Crystal	Space group	Theory	Volume [Å³/atom]
RbTlO2	R-3m	r²SCAN	17
BaAg3P2O8	P-1	r²SCAN	14